DFT results

crystal, symmetry, case, functional, remark, result
Mn2SSe, P3m1, "+1.6% biaxial strain in the (10-10) plane, other dimensions held", PBEsol, not the ground state, net magnetic moment 2.47 μB/atom
monoclinic Ge2Ni2Pd3SiV, Pm, -, PBE, -, net magnetic moment 0.15 μB/atom
orthorhombic CrMn2Si6, C222, -, PBE, -, volume 11.8 Å³/atom
PtTa4C4Sn, P3m1, at 3 GPa, LAK, -, volume 16.0 Å³/atom
cubic O6Sr2TiZr, Fm-3m, +3% axial strain in the [111] direction, PBEsol, -, lattice constant a 8.053 Å; density 5.223 g/cm³; mean distance to the nearest neighbour 2.138 Å; shortest distance from Zr to its first shell of neighbours 2.072 Å; longest distance from Zr to its first shell of neighbours 2.072 Å; mean transverse strain -0.858 %
AuIn2Sb2, P-1, "+1.5% biaxial strain in the (001) plane, other dimensions held", PBEsol, -, "density of states within about 0.2 eV of the Fermi level 0.409 states/eV per atom; energy relative to the unstrained cell 5.036 meV/atom; mean in-plane stress, positive in tension 2.037 GPa"
orthorhombic Al8CaCo2In, Cmmm, -, MACE-MPA-0 (machine-learned potential), -, bulk modulus 78 GPa
rhombohedral MoNbS6V2, R3, "biaxial ε∥ = +0.5%, (0001) plane", BLYP, doubtful: it relaxed to a cell whose proportions differ from the given one's by over 8%, net magnetic moment 0.28 μB/atom
HfZrMo2N4, P-6m2, -, PBE, -, calculated band gap 0.00 eV
rhombohedral ordered Ga0.5Al0.5Sb, R3m, "+3.38% shear, axes [1-100] and [11-20]", PBE, -, lowest optical phonon at the zone centre (negative if imaginary) 46.81 cm⁻¹
hexagonal AlGaIn2O6, P-6m2, +1.6% axial strain in the [0001] direction, HSE06@PBE, -, calculated band gap 3.09 eV
trigonal AlGa3In2Sb6, P3m1, "biaxial ε∥ = +0.5%, (0001) plane", PET-MAD-S 1.6 (machine-learned potential), -, "energy relative to the unstrained cell 0.525 meV/atom; mean in-plane stress, positive in tension 0.528 GPa"